DFT results

compound, space group, theory, result
V4Co5, I4/mmm, r²SCAN, compression modulus 189 GPa
Ba(OH)F, Pmn21, r²SCAN, electron DOS effective mass 0.51 m0; 300 K effective density of conduction-band states NC 9e+18 cm⁻³; splitting between the lowest and second-lowest conduction bands 1.11 eV; hole effective mass 12 m0; effective hole mass for density of states calculations 15 m0; valence-band effective DOS at 300 K 1.4e+21 cm⁻³
K4MgNp3O12, Im-3m, r²SCAN, mean atomic volume 14.8 Å^3/atom
Ti₄As₃, I4̄3d, r²SCAN, Ti 3d PDOS per atom integrated over occupied states 3.0; Ti 3d-band center vs. EF (occupied states) -2.20 eV; As 4s PDOS per atom integrated over occupied states 1.5; As 4s-band center vs. EF (occupied states) -12.14 eV; As 4p PDOS per atom integrated over occupied states 3.9; As 4p-band center vs. EF (occupied states) -4.26 eV
CuSb, Cmcm, r²SCAN, shortest Cu–Cu distance 2.54 Å; first-neighbor distance r(Cu–Sb) 2.64 Å
RhRuY₂, P4/mmm, r²SCAN, mean atomic volume 19.7 Å^3/atom
C₁₄H₁₄O₂S₂, P1̄, r2SCAN+rVV10 shifted to the HSE06 gap, n(589 nm) at 41° from c 1.62; real part of the refractive index at 589 nm with the electric field 22° off the b axis 1.96; index of refraction at 589 nm along a principal axis tilted 45° from a 2.14
Co₂LaSbAs, P4/nmm, r²SCAN, first-neighbor distance r(Co–As) 2.37 Å; first-neighbor distance r(Co–Sb) 2.58 Å; first-neighbor distance r(La–As) 3.15 Å
SnInZnCl₅, C2/c, r2SCAN+rVV10 shifted to the HSE06 gap, "n (λ = 589 nm, E nearly ⊥ ab) 2.03; index of refraction at 589 nm along a principal axis tilted 3° from a 2.07; nb(589 nm) 2.09"
SnGa₂SrO₆, R3̄, r²SCAN, K/G 2.04; compressional wave velocity 5.97 km s⁻¹; transverse acoustic velocity 3.25 km s⁻¹; mean sound speed 3.63 km s⁻¹; characteristic Debye temperature Θ 449 K; κ_min 1.2 W/(m K)
InHf₂B, P6₃/mmc, r²SCAN, E_f -0.51 eV per atom
Ca2YNi4Ga2, C2/m, r²SCAN, electric field gradient Vzz at Ga 10.4 ×10²¹ V/m²; (Vxx − Vyy)/Vzz at the Ga site 0.25; abs(CQ) for Ga 43.1 MHz; frequency of the uppermost Ga NQR line 21.7 MHz